Calculated properties

When a neutral Cu-on-Mn antisite (Cu_{Mn}) in CuMnSeTe (space group Cm) (supercell size: 32 atoms) is calculated with HSE06, the density of states within about 0.4 eV of the Fermi level is 0.399 states/eV per atom, the spin polarisation near the Fermi level is 6.64 %, the net spin moment of the cell is 4.065 μB and the largest spin moment on one atom is 4.354 μB.
We ran TM on Ta₂W₂S₃Se₅ (space group Pm) and found that its density of states within about 0.4 eV of the Fermi level is 0.371 states/eV per atom.
When the Ti-Co-Ni-Al compound TiCoNiAl₅ (space group I4mm) is calculated with r2SCAN+rVV10, the density of states within about 0.4 eV of the Fermi level is 0.391 states/eV per atom and the energy of mixing from TiNi2Al5 and TiCo2Al5 in the I4/mmm structure is 2.324 meV/atom.
When Zr₂VGe₆ (zirconium vanadium germanide) (space group C222) is calculated with GGA-PBEsol, the density of states within about 0.4 eV of the Fermi level is 0.414 states/eV per atom.
When a neutral vacant Nb site (Va_{Nb}) (site 4 of 5) in Nb-V-Pt compound Nb₁₄VPt (space group P4/mmm) (supercell size: 32 atoms) is calculated with HSE06, the density of states within about 0.4 eV of the Fermi level is 0.824 states/eV per atom.
We ran HSE06 on a neutral vacant Mn site (Va_{Mn}) in Mn₆CN₂ (space group P3̄1m) (supercell size: 27 atoms) and found that its density of states within about 0.4 eV of the Fermi level is 0.342 states/eV per atom, its spin polarisation near the Fermi level is -24.04 %, its net spin moment of the cell is 53.46 μB and its largest spin moment on one atom is 3.368 μB.
When Fe3Co3Ni2 (space group R-3m) is calculated with BEEF-vdW, the density of states within about 0.4 eV of the Fermi level is 1.144 states/eV per atom, the spin polarisation near the Fermi level is -62.45 % and the largest spin moment on one atom is 2.564 μB.
We ran r²SCAN on the Sc-Zn-Ga compound ScZn₂Ga (space group P4/mmm) and found that its density of states within about 0.4 eV of the Fermi level is 0.504 states/eV per atom.